PBEsol run on IrCo2RuSi4 (Pmmm), at 5 GPa finished: V/N = 11.5 A^3/atom